First-principles data

| compound | symmetry | system | functional | remark | result |
|---|---|---|---|---|---|
| CaH2O2 | - | sheet | PET-OMat-S (machine-learned potential) | without LO-TO splitting | highest phonon wavenumber at q = 0 (without LO–TO splitting) 3805 cm^-1 |
| GaAl<sub>2</sub>F<sub>9</sub> | P4/mmm | -0.5% uniaxial strain along [110] | PBEsol | - | a-axis lattice constant 3.706 angstrom; c-axis lattice parameter 11.07 angstrom; ρ 3.220 g/cm^3; avg. NN distance r<sub>NN</sub> 1.832 angstrom; shortest bond length from Ga to its first coordination sphere 1.853 angstrom; maximum first-shell Ga–neighbour separation r<sub>max</sub> 1.925 angstrom |
| HfN (hafnium nitride) | P6<sub>3</sub>/mmc | - | PBEsol | - | near-Fermi-level density of states (DOS, window half-width ≈ 0.2 eV) 0.354 states/eV per atom; average electron speed at the Fermi level 5.775 10⁵ m/s |
| TaNbS5 | I4mm | - | PBE | - | V/N 34 Å3/atom |
| Cd<sub>2</sub>HgZnS<sub>4</sub> | P3m1 | +1.6% biaxial strain in the (0001) plane, other dimensions held | r2SCAN | - | average electron effective mass 0.13 mₑ |
| Ti<sub>3</sub>Pt<sub>3</sub>GeSi<sub>2</sub> | P-62m | - | r2SCAN | - | E<sub>form</sub> -1.0 eV/atom |
| PdCo<sub>3</sub> | R-3m | -0.75% biaxial strain in the (0001) plane | PBE | - | magnetic moment 1.3 Bohr magnetons per atom |
| Ru<sub>3</sub>Ni | Cmc2<sub>1</sub> | - | PET-OMat-S (machine-learned potential) | - | V/N 13 Å3/atom |